Computed values

crystal	case	theory	remark	bond length Cl-Rh (to the surface) [Å]	height above the adsorbate-free surface's top heavy atom [Å]
clean (111) surface of rhodium	Cl atom (bonded to 3 Rh of the surface) of the adsorbed product of the step AlCl3 → AlCl2* + Cl*, surface concentration Γ = 1.01 nm⁻²	r²SCAN+rVV10	the product may have lower forms	2.43	1.9